According to r²SCAN, the (120) face of orthorhombic Ta2Ni5 (space group Ibam, #72) (spin polarisation off) has a specific surface energy of 2.43 J/m^2.
According to r²SCAN, the (10-11) face of trigonal BaMg2Sb2 (space group P-3m1, #164) has a specific surface energy of 0.40 J/m^2.
At the r²SCAN level, the (01-11) face of trigonal Ba3MgTaNbO9 (space group P3m1, #156) shows a specific surface energy of 1.16 J/m^2.
According to r²SCAN, the (031) face of orthorhombic Fe2Co5Al (space group Pbam, #55) has a specific surface energy of 2.45 J/m^2.
According to r²SCAN, the (171) surface of HfZrCuSi4 (space group Cmcm) has a specific surface energy of 1.78 J/m^2.
At the DFT-LDA level, the (130) face of orthorhombic Ba4BiS2 (space group Cmcm, #63) shows a specific surface energy of 0.44 J/m^2.
At the r²SCAN level, the (041) face of orthorhombic TbNi4Si (space group Cmmm, #65) (spin polarisation off) shows a specific surface energy of 1.98 J/m^2.
At the r²SCAN level, the (110) face of triclinic Ag16Ta15MoO48 (space group P1, #1) shows a specific surface energy of 1.23 J/m^2.
At the r²SCAN+rVV10 level, the (223) face of triclinic ordered TiGe0.25Si1.75 (space group P-1, #2) shows a specific surface energy of 1.79 J/m^2.
At the r²SCAN level, the (201) face of monoclinic Sc2Zr2N3 (space group C2/m, #12) shows a specific surface energy of 2.06 J/m^2.
At the r²SCAN level, the (211) face of tetragonal Cr5B3 (space group I4/mcm, #140) (spin polarisation off) shows a specific surface energy of 3.84 J/m^2.
At the r²SCAN level, the (021) face of orthorhombic SnVO4 (space group Cmmm, #65) shows a specific surface energy of 0.75 J/m^2.
At the r²SCAN+rVV10 level, the (111) face of cubic Ti3Hg3O (space group Fd-3m, #227) (remark: perhaps lowered by a distortion) shows a specific surface energy of 0.84 J/m^2.
At the r²SCAN+rVV10 level, the (001) face of monoclinic Pd3Bi2S2 (space group C2/m, #12) shows a specific surface energy of 0.51 J/m^2.
According to r²SCAN, the (320) face of orthorhombic YGaN2 (space group Pna21, #33) has a specific surface energy of 1.39 J/m^2.
At the r²SCAN level, the (111) surface of Ca3Zr2O7 (space group Cmcm) (remark: perhaps lowered by a distortion) shows a specific surface energy of 1.15 J/m^2.
According to DFT-LDA, the (10-10) surface of Zr6FeBi2 (space group P-62m) (no spin) has a specific surface energy of 1.40 J/m^2.
At the r²SCAN+rVV10 level, the (001) face of orthorhombic ZnHfN2 (space group Pna21, #33) (remark: may be polar) shows a specific surface energy of 2.18 J/m^2.
At the r²SCAN+rVV10 level, the (001) face of orthorhombic TiMoB2 (space group Amm2, #38) shows a specific surface energy of 3.78 J/m^2.
According to r²SCAN+rVV10, the (211) face of cubic Zr3Pd3Sb4 (space group I-43d, #220) (remark: may be polar) has a specific surface energy of 1.44 J/m^2.
According to r²SCAN, the (210) surface of Ca3MgO4 (space group Pm-3m) has a specific surface energy of 1.16 J/m^2.
According to r²SCAN, the (110) face of tetragonal TiTa8 (space group I4/mmm, #139) has a specific surface energy of 2.42 J/m^2.
According to r²SCAN, the (010) face of orthorhombic ordered HfGa1.5Al0.5 (space group Cmmm, #65) has a specific surface energy of 1.35 J/m^2.
At the r²SCAN level, the (10-11) face of trigonal Ti8Al4CN3 (space group P-3m1, #164) shows a specific surface energy of 2.02 J/m^2.